First-principles data

A Si dangling bond (backed by three Si, a centre of the Pb family) with added F near the interface of SiO2 layer on Si(110) (depth in Si = 0.9 Å, relative to interface 2) was studied in HISS (remark: one site in one model; shallow levels aren't counted; a lower structure may be missing), where its most stable charge state over the full Si bandgap equals 0.00 e.
Within HSE06 hybrid DFT, H interstitial close to the Si(001)/Si2N2O interface (d = 0.4 Å from interface 2 into a-Si2N2O, bonding: 1 N (q = +1), 1 N (q = -1)) (remark: one site in one model; shallow levels aren't counted) is found to have a most stable charge state over the full Si bandgap of 1 e.
Within HSE06 hybrid DFT, Si on Hf's site near the interface of Hf0.5Zr0.5O2/SiO2 on Si(001) (O-coordinated site (CN = 6) in a-Hf0.5Zr0.5O2, d = 0.9 Å from interface 2, the first SiO2/Hf0.5Zr0.5O2 junction) (remark: one site in one model; shallow levels aren't counted) is found to have a most stable charge state over the full Si bandgap of 0.00 e.
an O vacancy near the interface of HfO2/SiO2 on Si(001) (model 2) (2.0 Å into the amorphous HfO2 from interface 3, the second interface of SiO2 with HfO2, at a site bonded to 3 Hf) was studied in r2SCAN meta-GGA (remark: one site in one model; shallow levels aren't counted; the defect moves or rebonds away from this site; a lower structure may be missing), where its most stable charge state over the full Si bandgap equals 2 e.